Compound & Symmetry & Case & Theory & Remark & Total magnetic moment per atom [Bohr magnetons per atom] & expt. \\
\hline
TiWS2Te2 & P-6m2 & -1% uniaxial strain along [11-20] & HSEsol & doubtful: the cells may be in different spin or electronic states, so their differences needn't come from the stated change & 0.02 & - \\
Au₅Mn & P6̄2m & +4.5% shear, axes [0001] and [11̄00] & r2SCAN meta-GGA & - & 0.75 & - \\
HfZrMoCo & P4mm & - & DFT-LDA & - & 0.00 & - \\
MnRh & Pm-3m & +2.4% biaxial strain in the (110) plane & AM05 & - & 2.04 & - \\
Pd₅ZnV₂ & I4/mmm & - & r2SCAN meta-GGA & - & 0.56 & - \\
MnHgCl2 & C2/m & +1.6% biaxial strain in the (010) plane & DFT-LDA & - & 0.00 & - \\
GaNiO₃ & P6₃/mmc & +0.5% (112̄0) biaxial strain & rev-vdW-DF2 & - & 0.20 & - \\
CuSiS3 & C2/m & - & EV93 & - & 0.14 & - \\
ordered Ti₀.₅Hf₀.₅Zn₂ & F4̄3m & - & r2SCAN-L & - & 0.40 & - \\
MoCuF₆ & R3̄ & - & DFT (PBEsol) & - & 0.12 & - \\
L12 FePd3 & Pm-3m & at 7.5 GPa & r2SCAN meta-GGA & - & 1.10 & FePd3 (Cu3Au type (L1_2), Pm-3m) at ambient pressure: saturation moment per atom = 0.975 μB \\
NiMnPt₂Co₄Cu₄ & I4/mmm & - & r2SCAN meta-GGA & - & 1.08 & - \\
SrRuO₃ (monostrontium ruthenate) & I4/mcm & under uniaxial strain of -2% in the [001] direction & DFT (PBEsol) & - & 0.27 & unstrained SrRuO3 (GdFeO3-type orthorhombic perovskite, Pnma): saturation moment per atom = 0.32 μB (approximate) \\
Ni₉Pt₂Mn & P3̄m1 & - & AM05 & - & 0.81 & - \\
CsOsF₆ (caesium hexafluoroosmate(V)) & R3̄m & - & HSE06 hybrid DFT & - & 0.38 & - \\
VZrI₆ & P3̄1m & under 2 GPa & PBEsol0 & not the ground state & 0.38 & - \\